First-principles data

Formula; System; Theory; Remark; Density of states within about 0.2 eV of the Fermi level [states/eV per atom]
L10 NiCu; uniaxial strain ε = -1% along [110]; optB88-vdW; doubtful; 1.171